Calculated properties

At the r2SCAN meta-GGA level, tetragonal Ba2Mg2As2O [No. 139] (remark: without LO-TO splitting) shows a maximum zone-center phonon frequency (no LO-TO splitting) of 398 cm^-1.
According to r2SCAN meta-GGA, hexagonal TiCo5 [No. 189] (remark: doubtful; without LO-TO splitting) has a maximum zone-center phonon frequency (no LO-TO splitting) of 266 cm^-1.